Relaxed structures from a DFT study of these cases:
- C on O's site with added H near the interface of amorphous HfO2 on amorphous InGa3Zn2O8
- C on O's site near the interface of amorphous HfO2 on amorphous InGa3Zn2O8

They can include metastable forms and reference structures, such as a clean host or a free molecule. Learned potentials proposed many of the starting structures, and made any amorphous part.

A periodic cell (CGa30Hf40In10O159Zn20, charge +3, net moment 1 μB), relaxed in r2SCAN:
260
Lattice="11 0 0 0 11 0 0 0 25.96" pbc="T T T"
Ga 0.849 4.859 0.192
O 0.584 1.309 0.371
Ga 1.785 9.35 0.54
O 4.49 5.736 0.722
O 4.305 10.989 0.662
O 0.552 8.01 0.794
Zn 4.729 1.902 0.948
O 3.433 8.462 0.902
O 10.22 5.838 0.956
In 9.69 2.429 1.056
O 7.649 9.962 1.329
Zn 7.221 0.838 1.724
O 1.781 5.511 1.695
O 7.152 5.87 1.686
Zn 7.062 7.961 1.761
In 9.745 9.822 1.826
O 0.967 10.335 1.939
Ga 1.352 1.285 2.115
O 3.108 2.024 2.146
O 6.15 2.615 2.138
Zn 5.665 4.582 2.051
Ga 4.502 9.762 2.079
Ga 0.448 6.784 2.278
O 9.033 7.829 2.337
O 0.536 3.02 2.362
In 3.416 6.783 2.403
O 9.305 0.845 2.461
O 8.846 3.695 2.533
Ga 8.862 5.575 2.48
Zn 2.578 3.837 2.659
O 5.2 8.062 2.85
O 5.75 0.043 3.039
O 1.651 7.852 3.19
O 4.179 4.932 3.354
O 3.324 10.166 3.441
Zn 4.031 1.022 3.635
Zn 7.496 2.83 3.591
O 10.522 5.797 3.563
Ga 1.516 9.67 3.708
Ga 0.099 4.064 3.842
O 1.131 0.746 4.047
O 10.246 9.629 4.138
O 8.095 6.043 4.225
In 10.028 0.825 4.457
O 1.823 4.255 4.537
In 8.969 7.923 4.48
Ga 6.673 10.606 4.541
Ga 5.365 7.837 4.7
O 7.019 8.838 4.758
O 7.937 0.972 4.922
O 3.423 6.953 4.889
O 10.133 2.969 4.977
O 6.538 3.509 5.076
Ga 3.363 5.091 5.089
O 3.674 1.893 5.252
Ga 7.132 5.16 5.449
O 1.665 9.437 5.612
O 5.816 6.385 5.708
In 1.917 1.157 5.998
Zn 4.981 2.918 6.12
O 5.907 0.099 6.167
Ga 2.718 8.068 6.152
O 4.535 8.657 6.436
Zn 10.881 9.374 6.366
O 10.752 0.365 6.502
O 9.62 7.903 6.51
Ga 7.419 1.155 6.737
Ga 10.384 3.344 6.732
O 3.906 4.515 6.759
O 7.912 5.131 7.147
O 10.501 5.097 7.238
O 0.989 2.601 7.263
Ga 4.806 10.266 7.32
Zn 5.609 7.191 7.394
O 3.15 0.058 7.493
O 6.233 2.317 7.548
O 9.015 2.316 7.574
Ga 9.105 6.486 7.569
O 1.95 7.42 7.72
O 8.266 10.749 7.717
Ga 9.889 0.607 8.143
Zn 0.949 5.769 8.139
O 7.364 7.464 8.305
O 0.414 9.811 8.464
In 7.583 3.67 8.573
Ga 3.93 4.654 8.633
Ga 7.644 9.258 8.639
O 4.46 6.658 8.85
O 5.866 9.843 8.9
Ga 2.155 10.358 8.854
Zn 1.52 2.575 9.022
O 3.472 2.889 9.101
Zn 5.281 2.035 9.207
O 10.099 6.766 9.232
O 5.684 4.418 9.3
Ga 2.816 7.396 9.433
Ga 10.802 8.475 9.54
O 2.27 5.478 9.566
O 3.364 9.193 9.624
O 9.1 9.271 9.827
O 1.789 0.716 9.992
O 9.842 0.976 9.979
O 7.146 2.263 10.117
In 6.203 6.277 10.08
O 8.083 4.956 10.36
O 4.74 0.816 10.545
Ga 4.829 10.014 10.519
O 1.254 7.89 10.573
O 1.033 3.107 10.792
Ga 8.262 1.1 10.947
Ga 9.435 6.108 10.921
Zn 0.337 0.354 11.133
O 7.149 7.847 11.129
In 3.135 1.953 11.192
Ga 1.773 4.793 11.342
Zn 7.268 3.611 11.639
O 3.432 3.95 11.681
O 10.817 5.197 11.689
O 4.913 6.532 11.737
Ga 8.937 9.299 11.673
C 8.176 7.448 11.944
O 10.796 9.573 11.961
O 7.842 10.709 12.112
O 4.915 9.486 12.232
In 10.395 3.069 12.292
O 8.414 2.2 12.462
Ga 1.111 7.953 12.46
Ga 4.592 4.967 12.571
O 2.038 6.211 12.717
O 2.884 0.837 12.917
O 0.059 1.174 12.86
Zn 5.745 7.886 12.934
O 6.158 4.126 13.007
O 7.755 7.162 13.162
O 1.26 3.591 13.435
O 10.667 7.343 13.476
Zn 3.677 10.131 13.551
Zn 10.535 10.407 13.678
O 2.247 8.607 13.828
O 9.694 4.229 13.906
Hf 0.332 5.45 13.943
Hf 7.446 0.856 14.164
Hf 1.667 1.779 14.206
O 4.283 5.25 14.411
Hf 3.267 6.99 14.697
Zn 9.063 7.243 14.691
O 8.966 10.697 14.75
O 5.78 2.054 14.778
O 5.059 7.971 14.765
Hf 5.769 4.056 15.107
O 0.677 10.867 15.136
O 6.201 10.627 15.229
O 8.482 2.131 15.373
O 1.731 5.752 15.382
O 3.389 10.535 15.45
O 3.078 2.402 15.529
O 7.382 5.068 15.635
O 10.143 5.916 15.7
O 0.394 2.236 15.769
Hf 9.187 4.052 15.916
O 8.037 8.039 16.038
Hf 9.979 0.874 16.176
Hf 4.637 0.967 16.158
Hf 1.668 9.477 16.224
Hf 6.204 8.87 16.412
O 2.87 7.769 16.545
O 0.082 8.129 16.686
O 5.423 3.975 17.073
O 0.009 4.127 17.114
Hf 0.74 6.217 17.142
Hf 1.861 3.005 17.191
O 5.54 7.189 17.489
O 10.166 10.397 17.526
O 5.994 1.213 17.618
Hf 9.177 8.52 17.741
O 8.46 4.262 17.777
O 3.533 1.877 17.906
O 9.547 1.853 17.906
Hf 6.875 5.604 17.86
O 4.963 9.735 17.864
O 7.508 9.682 17.896
O 2.184 10.17 17.901
O 2.238 4.845 18.019
Hf 3.76 8.074 18.462
O 1.074 1.808 18.578
O 8.281 6.867 18.631
Hf 5.305 2.841 18.841
O 10.788 5.779 18.93
O 1.717 7.513 18.931
Hf 10.108 3.66 18.968
Hf 6.449 10.954 19.237
Hf 10.11 0.423 19.297
Hf 2.714 0.539 19.369
O 6.13 4.751 19.477
O 10.184 8.456 19.527
O 3.901 6.459 19.678
O 6.954 2.088 19.804
Hf 1.829 5.63 19.949
O 4.665 0.946 20.001
O 3.295 9.42 20.074
O 8.39 10.807 20.111
O 0.821 10.792 20.188
O 0.775 3.918 20.338
O 8.889 4.548 20.293
O 4.199 3.456 20.445
O 9.899 2.092 20.484
Hf 9.496 6.527 20.464
Hf 1.012 8.781 20.51
O 6.158 9.763 20.932
O 2.382 1.631 21.148
Hf 4.769 5.329 21.227
Hf 7.623 3.275 21.295
O 0.452 6.812 21.252
O 8.066 7.705 21.296
Hf 0.581 2.316 21.578
O 2.691 5.623 21.762
Hf 8.123 9.643 21.819
Hf 4.39 9.058 21.878
O 10.285 9.5 21.921
Hf 4.223 2.031 22.034
O 6.664 4.912 22.02
O 5.317 7.197 22.023
O 2.3 8.457 22.147
O 6.239 2.154 22.497
O 9.183 5.762 22.469
O 4.224 10.977 22.521
O 8.711 2.844 22.942
O 4.249 3.986 22.911
Hf 7.263 6.697 22.948
Hf 1.633 6.784 23.094
O 0.443 0.952 23.235
O 0.492 3.507 23.151
O 7.228 8.718 23.492
O 8.682 10.78 23.497
Hf 10.668 10.17 23.746
Hf 9.65 4.41 23.891
O 3.173 1.732 24.035
O 0.311 8.215 23.954
O 4.28 8.932 24.01
Hf 7.103 2.204 24.404
O 3.098 6.368 24.409
O 0.315 5.806 24.529
O 5.791 5.969 24.461
Hf 3.921 10.868 24.558
O 6.06 0.32 24.666
Hf 1.266 2.19 24.688
O 8.479 6.536 24.727
Hf 4.129 4.489 24.802
O 1.915 10.303 24.956
O 8.048 3.905 25.099
Hf 7.49 9.98 25.155
Hf 4.639 7.462 25.341
O 5.424 3.015 25.395
Hf 10.176 7.371 25.391
O 10.672 3.501 25.529
O 2.326 3.826 25.506
O 9.597 9.42 25.523
Zn 7.184 5.463 25.793
O 8.175 1.253 25.893
O 6.285 8.395 25.949

A periodic cell (CGa30Hf40In10O159Zn20, charge +3, net moment 1 μB), relaxed in r2SCAN:
260
Lattice="11 0 0 0 11 0 0 0 25.96" pbc="T T T"
O 6.312 8.424 0.011
Ga 0.875 4.882 0.224
O 0.586 1.332 0.373
Ga 1.815 9.361 0.572
O 4.317 0.007 0.671
O 4.508 5.764 0.745
O 0.602 8.008 0.808
O 3.467 8.486 0.935
Zn 4.75 1.916 0.982
O 10.261 5.86 0.983
In 9.666 2.493 1.074
O 7.689 9.982 1.363
O 1.812 5.544 1.731
O 7.177 5.903 1.704
Zn 7.262 0.874 1.761
Zn 7.085 7.998 1.792
In 9.77 9.86 1.861
Zn 5.701 4.602 2.04
O 0.991 10.368 1.95
Ga 1.357 1.323 2.106
O 3.117 2.047 2.15
Ga 4.52 9.798 2.109
O 6.189 2.649 2.18
Ga 0.474 6.816 2.314
O 0.557 3.072 2.376
In 3.451 6.811 2.44
O 9.06 7.837 2.367
O 9.329 0.907 2.471
Ga 8.87 5.646 2.539
O 8.876 3.757 2.61
Zn 2.573 3.857 2.665
O 5.257 8.104 2.871
O 5.766 0.084 3.023
O 1.664 7.905 3.217
O 4.216 4.873 3.333
O 3.34 10.228 3.471
O 10.531 5.846 3.606
Zn 4.056 1.078 3.664
Zn 7.482 2.934 3.668
Ga 1.519 9.735 3.728
Ga 0.091 4.103 3.86
O 1.146 0.817 4.05
O 10.233 9.711 4.105
O 8.073 6.131 4.279
In 10.04 0.87 4.489
In 9.007 7.992 4.516
Ga 6.688 10.661 4.53
O 1.812 4.336 4.592
Ga 5.447 7.843 4.725
O 3.517 6.93 4.762
O 7.058 8.905 4.805
O 7.949 1.043 4.916
O 10.184 3.009 5.042
Ga 3.455 5.066 5.044
O 3.683 2.152 5.174
O 6.617 3.619 5.228
Ga 7.236 5.277 5.624
O 1.624 9.422 5.597
O 5.814 6.404 5.825
In 1.907 1.421 5.944
Ga 2.707 8.039 5.981
O 5.822 0.267 6.054
Zn 5.029 2.949 6.187
O 4.495 8.723 6.297
O 10.823 0.469 6.549
O 9.668 7.964 6.522
Zn 10.929 9.428 6.499
Ga 7.411 1.218 6.721
Ga 10.36 3.423 6.805
O 3.614 4.638 6.87
Ga 4.665 10.372 7.146
O 8.178 5.218 7.243
O 3.02 0.204 7.34
O 1.083 2.838 7.282
O 10.77 5.142 7.304
Zn 1.672 5.215 7.37
O 1.973 7.212 7.44
Zn 5.408 7.298 7.458
O 6.261 2.361 7.603
O 9.041 2.38 7.642
Ga 9.514 6.494 7.592
O 8.282 10.809 7.646
Ga 9.9 0.625 8.185
O 7.157 7.606 8.356
Ga 7.483 9.392 8.563
O 0.247 9.883 8.579
In 7.608 3.746 8.652
O 5.745 10.107 8.656
Ga 2.058 10.435 8.721
Ga 4.03 4.702 8.805
Zn 1.637 2.625 9.043
O 4.376 6.743 8.986
O 3.669 2.861 9.104
Zn 5.425 1.751 9.225
O 5.832 4.681 9.178
Ga 2.597 7.362 9.223
O 3.282 9.176 9.198
O 9.904 7.06 9.364
O 2.279 5.383 9.462
O 1.859 0.77 9.934
O 9.88 1.038 10.021
In 6.302 6.545 10.029
Ga 10.63 8.754 9.951
O 8.767 9.46 9.97
O 7.145 2.342 10.186
Ga 4.693 9.821 10.372
O 8.11 5.014 10.514
O 1.252 7.834 10.5
O 4.78 0.64 10.594
O 1.151 3.11 10.845
Ga 8.278 1.134 10.946
Ga 9.563 6.065 10.866
O 6.226 8.635 10.946
Zn 0.446 0.423 11.141
In 3.296 2.014 11.112
Ga 1.846 4.878 11.27
O 3.522 4.067 11.599
Ga 7.863 9.217 11.555
O 10.933 5.22 11.675
O 10.944 9.573 11.747
Zn 7.407 3.701 11.836
O 5.509 6.302 11.901
O 3.867 9.221 11.959
O 7.526 10.904 12.159
In 10.545 2.994 12.33
C 8.522 7.365 12.342
Ga 1.213 8.066 12.395
O 8.58 2.192 12.453
Ga 4.806 4.814 12.591
O 2.083 6.315 12.724
Zn 5.201 8.025 12.679
O 3.176 1.145 12.937
O 0.306 1.113 12.97
O 6.075 3.615 13.165
O 7.956 6.876 13.251
O 10.666 7.461 13.4
Zn 3.358 10.266 13.443
Zn 10.371 10.393 13.441
O 1.242 3.668 13.518
O 9.619 4.28 13.778
Hf 0.248 5.498 13.883
O 2.135 8.626 13.998
Hf 7.358 0.973 14.115
Hf 1.947 1.944 14.266
O 4.251 5.243 14.321
Hf 3.163 6.914 14.645
O 4.99 7.943 14.611
O 8.819 10.766 14.588
O 5.729 1.874 15.082
Zn 9.825 7.907 15.118
O 6.172 10.486 15.124
O 0.153 10.281 15.189
O 8.553 2.17 15.322
Hf 5.303 3.808 15.295
O 1.65 5.723 15.321
O 2.955 10.959 15.269
O 3.202 2.897 15.551
O 10.088 5.916 15.645
Hf 8.906 4.184 15.743
O 7.034 4.907 15.674
O 0.728 1.756 15.881
O 8.148 8.134 16.024
Hf 9.947 0.775 16.092
Hf 1.651 9.444 16.149
Hf 6.177 8.68 16.193
Hf 4.709 0.525 16.317
O 2.756 7.667 16.532
O 0.014 8.064 16.745
O 0.004 3.992 16.964
Hf 0.677 6.121 17.098
Hf 1.875 2.949 17.241
O 4.654 9.645 17.189
O 5.275 3.95 17.275
O 5.511 7.116 17.421
O 9.842 10.368 17.56
O 8.446 4.272 17.706
O 5.991 1.058 17.766
O 3.509 1.718 17.881
O 9.601 1.826 17.856
Hf 6.767 5.484 17.894
Hf 8.92 8.525 17.919
O 2.098 10.169 17.872
O 2.18 4.823 18.012
O 7.169 9.502 18.07
Hf 3.717 8 18.397
O 1.061 1.785 18.705
O 8.148 6.785 18.696
Hf 5.266 2.735 18.93
Hf 10.091 3.618 18.864
O 10.745 5.725 18.878
O 1.719 7.51 18.999
Hf 10.2 0.459 19.246
Hf 2.708 0.464 19.389
Hf 6.573 10.996 19.443
O 6.161 4.624 19.583
O 3.916 6.372 19.614
O 10.108 8.35 19.577
O 6.998 2.05 19.863
Hf 1.822 5.612 19.942
O 3.613 9.406 19.926
O 4.678 0.934 20.072
O 8.505 10.749 20.14
O 8.878 4.475 20.236
O 0.851 10.683 20.171
O 0.749 3.923 20.325
O 9.893 2.069 20.479
O 4.131 3.429 20.466
Hf 9.455 6.429 20.461
Hf 0.873 8.702 20.549
O 6.255 9.819 21.099
O 2.358 1.582 21.171
Hf 4.764 5.305 21.232
Hf 7.625 3.297 21.328
O 0.411 6.729 21.285
O 8.098 7.676 21.338
Hf 0.573 2.341 21.562
O 2.703 5.623 21.75
Hf 4.426 9.046 21.861
Hf 8.214 9.611 21.896
O 5.336 7.19 22.008
O 2.335 8.43 22.04
O 10.348 9.45 21.985
Hf 4.191 2.014 22.072
O 6.64 4.902 22.076
O 9.143 5.67 22.441
O 6.213 2.157 22.518
O 4.188 10.957 22.531
O 4.235 3.991 22.934
O 8.684 2.849 22.99
Hf 7.28 6.677 22.967
Hf 1.67 6.78 23.097
O 0.463 0.964 23.249
O 0.478 3.514 23.16
O 8.753 10.774 23.54
O 7.325 8.685 23.561
Hf 10.746 10.177 23.806
Hf 9.649 4.417 23.934
O 0.392 8.217 23.988
O 4.294 8.918 24.013
O 3.184 1.728 24.062
Hf 7.096 2.204 24.423
O 3.133 6.378 24.411
O 0.348 5.808 24.532
O 5.827 5.983 24.497
Hf 3.936 10.856 24.569
O 6.078 0.306 24.657
Hf 1.272 2.216 24.693
O 8.561 6.457 24.715
Hf 4.145 4.504 24.822
O 1.918 10.299 24.971
O 8.079 3.868 25.189
Hf 7.533 10.003 25.192
O 5.434 3.025 25.425
Hf 10.225 7.372 25.41
Hf 4.673 7.478 25.372
O 2.344 3.847 25.525
O 10.697 3.526 25.559
O 9.648 9.416 25.559
Zn 7.229 5.464 25.818
O 8.174 1.239 25.906

A periodic cell (CGa30Hf40In10O159Zn20, charge +4), relaxed in r2SCAN:
260
Lattice="11 0 0 0 11 0 0 0 25.96" pbc="T T T"
O 6.333 8.42 0.021
Ga 0.87 4.946 0.211
O 0.568 1.405 0.455
Ga 1.837 9.371 0.582
O 4.418 10.953 0.656
O 4.541 5.75 0.761
O 0.601 8.037 0.825
Zn 4.843 1.865 0.936
O 3.472 8.471 0.94
In 9.638 2.455 1.02
O 10.277 5.879 0.984
O 7.724 9.957 1.39
O 1.839 5.621 1.695
O 7.235 5.875 1.72
Zn 7.292 0.843 1.802
Zn 7.149 7.965 1.786
In 9.81 9.855 1.891
Zn 5.747 4.579 2.049
O 1.017 10.375 1.958
O 3.189 1.97 2.059
Ga 4.574 9.78 2.112
Ga 1.397 1.337 2.156
O 6.219 2.627 2.17
Zn 2.697 3.853 2.254
Ga 0.482 6.851 2.33
In 3.479 6.816 2.443
O 9.141 7.835 2.375
O 9.372 0.897 2.488
O 0.816 3.156 2.544
O 8.911 3.688 2.548
Ga 8.945 5.559 2.542
O 5.318 8.097 2.829
O 5.813 0.073 3.048
O 4.152 4.754 3.274
O 1.684 7.903 3.276
O 3.381 10.216 3.46
Zn 4.11 1.085 3.626
Zn 7.547 2.896 3.642
O 10.607 5.803 3.6
Ga 1.555 9.746 3.731
Ga 0.328 4.154 4.022
O 1.179 0.782 4.059
O 10.284 9.69 4.161
O 8.172 6.05 4.274
In 10.082 0.865 4.512
In 9.052 7.939 4.512
Ga 6.739 10.636 4.549
O 3.659 6.88 4.676
Ga 5.522 7.827 4.678
O 7.123 8.877 4.774
O 8.009 0.991 4.959
Ga 3.597 4.994 5.038
O 3.689 2.136 5.134
O 10.279 3.004 5.053
O 1.777 4.654 5.115
O 6.672 3.562 5.18
Ga 7.303 5.204 5.608
O 1.706 9.431 5.613
O 5.932 6.394 5.754
Ga 2.757 7.983 5.842
In 1.979 1.299 5.95
O 5.87 0.215 6.08
Zn 5.097 2.872 6.16
O 4.544 8.668 6.259
Zn 10.953 9.366 6.431
O 9.734 7.864 6.505
O 10.872 0.394 6.581
Ga 7.478 1.144 6.767
O 4.013 4.504 6.814
Ga 10.402 3.293 6.85
Zn 1.629 5.112 7.063
Ga 4.702 10.29 7.141
O 1.161 2.755 7.244
O 8.118 5.189 7.292
O 2.028 7.077 7.255
O 3.08 0.167 7.385
Zn 5.52 7.245 7.384
O 10.729 4.99 7.463
O 9.07 2.247 7.644
O 6.304 2.304 7.611
Ga 9.535 6.399 7.572
O 8.326 10.701 7.699
Ga 9.949 0.497 8.23
O 7.141 7.601 8.46
O 0.239 9.805 8.63
In 7.657 3.63 8.688
Ga 4.182 4.62 8.728
Ga 7.519 9.369 8.696
O 5.773 10.11 8.684
Ga 2.061 10.348 8.706
O 4.427 6.632 8.848
Zn 1.72 2.5 8.989
Ga 2.631 7.225 9.012
O 3.758 2.803 9.144
O 3.328 9.077 9.085
Zn 5.457 1.544 9.19
O 2.34 5.248 9.25
O 9.904 6.978 9.348
O 5.959 4.637 9.493
O 1.909 0.691 9.939
Ga 10.666 8.631 10.008
O 9.871 0.889 10.075
In 6.201 6.639 10.096
O 7.093 2.128 10.162
O 8.747 9.351 10.168
O 1.378 7.731 10.331
Ga 4.624 9.758 10.321
O 8.721 4.224 10.472
O 4.75 0.532 10.64
O 0.92 3.052 10.687
Ga 9.679 5.724 10.654
Ga 1.723 4.72 10.933
Ga 8.263 1.021 10.984
Zn 0.473 0.399 11.145
In 3.355 1.977 11.103
O 6.086 8.691 11.063
Zn 7.296 3.545 11.715
O 3.288 4.04 11.656
O 0.149 5.431 11.66
O 5.119 6.399 11.805
O 8.39 6.666 11.758
Ga 7.752 9.19 11.761
O 0.216 9.419 11.814
O 3.555 9.158 11.901
Ga 1.837 8.286 12.103
O 7.398 10.895 12.224
In 10.431 2.975 12.288
O 8.506 2.1 12.506
Ga 4.631 4.851 12.54
C 8.691 7.624 12.572
Zn 5.088 8.069 12.709
O 0.298 1.12 12.939
O 3.163 1.157 12.926
O 5.972 3.715 13.025
O 1.993 6.616 12.955
O 9.644 7.514 13.386
O 1.149 3.682 13.512
Zn 3.334 10.339 13.506
Zn 10.537 10.332 13.48
O 9.62 4.348 13.694
Hf 0.327 5.494 13.83
Hf 7.42 0.96 14.118
O 2.261 8.773 14.161
Hf 1.936 1.974 14.278
O 4.235 5.299 14.309
O 4.997 7.966 14.587
O 8.893 10.729 14.561
Hf 3.127 6.939 14.742
O 5.778 1.939 15.026
Hf 5.349 3.876 15.233
O 0.26 10.385 15.24
O 6.177 10.53 15.158
O 2.929 0.179 15.29
O 8.623 2.188 15.301
O 1.663 5.642 15.343
Zn 9.662 7.971 15.449
O 3.202 2.967 15.519
O 7.08 4.941 15.597
O 10.123 5.998 15.564
Hf 8.968 4.218 15.7
O 0.708 1.854 15.875
Hf 9.968 0.773 16.086
Hf 6.039 8.721 16.208
Hf 1.764 9.508 16.184
Hf 4.712 0.622 16.274
O 8.034 8.268 16.334
O 2.722 7.596 16.64
O 0.214 8.112 16.568
O 10.972 4.061 16.942
O 4.418 9.668 16.989
Hf 0.708 6.201 17.091
Hf 1.869 3.029 17.208
O 5.311 3.973 17.226
O 5.454 7.111 17.408
O 9.708 10.348 17.547
O 8.457 4.334 17.66
O 5.901 1.072 17.81
O 9.604 1.846 17.841
O 3.472 1.829 17.901
Hf 6.772 5.511 17.876
O 2.011 10.272 17.947
O 2.16 4.863 18.048
O 6.709 9.501 18.249
Hf 8.55 8.76 18.288
Hf 3.721 7.982 18.458
O 1.023 1.885 18.708
Hf 10.095 3.647 18.838
O 8.065 6.832 18.783
Hf 5.227 2.809 18.922
O 10.743 5.766 18.872
O 1.72 7.557 19.069
Hf 10.162 0.48 19.222
Hf 2.63 0.579 19.387
Hf 6.408 0.063 19.554
O 6.141 4.656 19.556
O 3.9 6.37 19.643
O 10.087 8.354 19.589
O 6.963 2.073 19.869
O 3.751 9.441 19.904
Hf 1.778 5.632 19.974
O 8.451 10.556 19.97
O 4.599 1.019 20.12
O 8.856 4.484 20.2
O 0.803 10.745 20.203
O 0.665 3.961 20.38
O 9.819 2.036 20.487
O 4.104 3.485 20.475
Hf 9.447 6.433 20.46
Hf 0.814 8.744 20.569
O 2.296 1.661 21.208
Hf 7.62 3.325 21.319
Hf 4.746 5.338 21.252
O 0.388 6.768 21.319
O 8.097 7.714 21.348
O 6.252 9.937 21.267
Hf 0.496 2.358 21.601
O 2.683 5.658 21.771
Hf 4.404 9.081 21.878
O 5.338 7.23 22.025
O 2.326 8.479 22.025
O 10.325 9.497 22.012
Hf 8.195 9.638 21.952
Hf 4.15 2.061 22.088
O 6.63 4.927 22.061
O 9.123 5.665 22.427
O 6.192 2.189 22.51
O 4.111 10.994 22.541
O 4.22 4.028 22.945
O 8.694 2.87 22.974
Hf 7.286 6.684 22.971
Hf 1.683 6.828 23.11
O 0.487 3.534 23.203
O 0.442 1 23.308
O 7.396 8.677 23.606
O 8.738 10.83 23.561
Hf 10.733 10.208 23.835
Hf 9.65 4.439 23.945
O 0.405 8.261 24.012
O 4.29 8.939 24.035
O 3.189 1.779 24.108
Hf 7.111 2.186 24.391
O 3.141 6.386 24.429
O 0.352 5.846 24.524
O 5.843 5.983 24.508
O 6.086 0.311 24.618
Hf 3.939 10.883 24.575
Hf 1.278 2.241 24.736
O 8.586 6.423 24.717
Hf 4.164 4.511 24.839
O 1.921 10.361 25.012
O 8.106 3.833 25.203
Hf 7.535 10.019 25.229
O 5.467 3.028 25.402
Hf 10.222 7.4 25.421
Hf 4.686 7.49 25.38
O 10.712 3.563 25.584
O 2.368 3.865 25.624
O 9.647 9.437 25.563
Zn 7.247 5.438 25.827
O 8.157 1.205 25.917
